First-principles data

GaN (gallium(III) nitride), Ir-for-Ga substitution (Ir$_\text{Ga}$), charge -1, spin 3/2, about C3v symmetry, nucleus: Ir with 4 N at 2.11 to 2.14 Å, part of the defect and with the most spin | HSE06 hybrid DFT (remark: transition-metal guests' couplings missed their lab check; the orbital term is left out, and may be large; the isotropic part lacks core polarization; in a test radical the isotropic part was over 25% off the all-electron value) | anisotropic ¹⁹³Ir hyperfine constant b (A∥ = a + 2b): 1.22 MHz
4H-SiC (P63mc), Ir on Si's site, 4H polytype, charge -1, spin 1, on the hexagonal site of Si, about Cs symmetry, nucleus: Ir with 4 C at 2.01 to 2.08 Å, part of the defect and with the most spin | DD-PBE0 on HSE06 geometries (remark: transition-metal guests' couplings missed their lab check; the ground state is unsure; the orbital term is left out, and may be large; the isotropic part lacks core polarization) | anisotropic ¹⁹³Ir hyperfine constant b (A∥ = a + 2b): -12.7 MHz